SnZnCu2Se2Te2 in Fmm2, #42
functional: PET-OMAD-S (machine-learned potential)
ΔHf: -0.25 eV atom⁻¹